Computed values

* amorphous InGaZnO4, Zn atom (bonded to 4 O; 3.04 Å from the defect) at interstitial H (charge -1; as H on metal; nearest metals Zn at 1.6 Å, Zn at 1.7 Å, Zn at 3.0 Å, Ga at 3.1 Å and Zn at 3.2 Å): HSE06 on r2SCAN geometries (remark: such values missed their lab check; a learned potential made the glass; usually not the lowest form at this charge) QCC C_Q for Zn-67 32.3 MHz